| Crystal | System | Theory | Remark | Result |
|---|---|---|---|---|
| (111) face of Si with one Si–H bond per top-layer atom | ordered monolayer of the alkyne C14H26 (Si-H* + R-C≡CH → Si-CH=CHR*, R = dodecyl), grafting density 3.13 molecules/nm², 2 per simulation cell | r2SCAN+rVV10 on rev-vdW-DF2 geometries | this kind of calculation missed its lab check; such changes were mostly too negative | coating-induced work function change Δφ from the vacuum level shift under flat-band conditions -0.88 eV |
| H-covered 4H-SiC(0001) with bilayer steps | reaction H(g) + H* → H2(g) (abstraction by a radical) at a surface C atom at a step's edge, 2.62 nm² cell | ωB97M-V//r2SCAN+rVV10 with a CCSD(T) cluster correction | r2SCAN+rVV10 missed its lab check on barriers | activation energy from the adsorbed state 0.40 eV; ΔE‡ measured from the infinitely separated reactants 0.41 eV; reverse activation barrier measured from the adsorbed final state 0.54 eV; maximum uphill energy along the full pathway through desorption, from any state to any later one 0.41 eV |
| In-Ga-Zn oxide (amorphous, 1:3:2 metal atomic ratio) | O atom (bonded to 3 Ga and 1 Zn at 1.88 to 2.18 Å), defect-free, melt-quenched sample 7 | r2SCAN with semicore states | such values missed their lab check; a learned potential made the glass | ¹⁷O quadrupolar coupling constant C_Q -1.92 MHz |
| Au ad-cluster of 3 atoms on Ir(111) | energetically best arrangement flat on the substrate | r2SCAN+rVV10 | - | minimum intra-cluster Au-Au bond length 2.72 angstrom; distance to the nearest surface Ir atom 2.69 angstrom; Q_Bader of the cluster -0.25 e; cluster net spin magnetic moment from Hirshfeld analysis 0.0 Bohr magnetons; cluster/support interaction energy with the isolated cluster kept at its adsorbed geometry (positive for attraction) 7.19 eV |